Calculated properties

- monoclinic zirconium oxide, Cl–H defect pair (Cl_O–H_i), charge -1, spin 1/2, on the O site with 3 Zr at a mean 2.09 Å, about C1 symmetry, nucleus: H with 2 Zr at 1.94 to 2.11 Å and 1 O at 2.20 Å, part of the defect, 3.52 Å from the atom with the most spin: DD-PBE0 on HSE06 geometries isotropic ¹H HFCC a_iso -0.10 MHz, T(¹H) (A∥ = A_iso + 2T) 1.31 MHz, spin density integrated over the atom's Voronoi cell 0.009 electrons
- theta-aluminium oxide, vacancy–H defect pair (v_O–H_i), charge 0, spin 1/2, on the O site with 3 Al at a mean 1.79 Å, about Cs symmetry, nucleus: H with 3 Al at 1.72 to 1.93 Å, part of the defect, 1.91 Å from the atom with the most spin: PBEsol on HSE06 geometries (remark: this charge is never the stable one) isotropic ¹H HFCC a_iso 141 MHz, T(¹H) (A∥ = A_iso + 2T) 17.4 MHz, spin density integrated over the atom's Voronoi cell 0.194 electrons
- wurtzite AlN (P63mc), B on Al's site next to interstitial H, charge 0, spin 1/2, about Cs symmetry, nucleus: H with 1 N at 1.02 Å, part of the defect, 1.88 Å from the atom with the most spin: HSE06 hybrid DFT (remark: this charge is never the stable one) isotropic ¹H HFCC a_iso 0.68 MHz, T(¹H) (A∥ = A_iso + 2T) 7.68 MHz, spin density integrated over the atom's Voronoi cell 0.027 electrons, site-projected net spin of p character (PAW sphere) 0.002 electrons
- boron nitride (F-43m, no. 216), vacancy–H defect pair (v_B–H_i), charge 0, spin 1, about C3v symmetry, nucleus: H with 1 N at 1.02 Å, part of the defect, 2.02 Å from the atom with the most spin: DD-PBE0 on HSE06 geometries isotropic ¹H HFCC a_iso 1.39 MHz, T(¹H) (A∥ = A_iso + 2T) 0.08 MHz, spin density integrated over the atom's Voronoi cell 0.029 electrons
- zinc-blende InP (F-43m), vacancy of In next to interstitial H, charge -1, spin 1/2, about Cs symmetry, nucleus: H with 1 P at 1.42 Å, part of the defect, 3.41 Å from the atom with the most spin: DD-PBE0 on HSE06 geometries isotropic ¹H HFCC a_iso 0.61 MHz, T(¹H) (A∥ = A_iso + 2T) 1.78 MHz, spin density integrated over the atom's Voronoi cell 0.012 electrons
- ZrSiO4 (I41/amd), interstitial H next to interstitial H, charge +1, spin 1/2, about C1 symmetry, nucleus: H with 1 O at 0.99 Å, part of the defect, 2.6 Å from the atom with the most spin: r2SCAN on HSE06 geometries (remark: this charge is never the stable one) isotropic ¹H HFCC a_iso 15.8 MHz, T(¹H) (A∥ = A_iso + 2T) 3.65 MHz, spin density integrated over the atom's Voronoi cell 0.015 electrons
- zircon-type hafnium(IV) silicate, Y–H defect pair (Y_Hf–H_i), charge +1, spin 1/2, about C1 symmetry, nucleus: H with 1 O at 0.99 Å and 1 Y at 2.62 Å, part of the defect, 2.61 Å from the atom with the most spin: PBEsol on HSE06 geometries isotropic ¹H HFCC a_iso 0.23 MHz, T(¹H) (A∥ = A_iso + 2T) 1.71 MHz, spin density integrated over the atom's Voronoi cell 0.001 electrons